Computed values

| Formula | Space group | Functional | Remark | Energy of mixing from ZrAgGe2 and ZrAgSi2 in the P4/nmm structure [meV/atom] |
|---|---|---|---|---|
| Zr2Ag2Si3Ge | P-4m2 | SOGGA | doubtful: it includes the strain energy of another functional's geometry | 8.358 |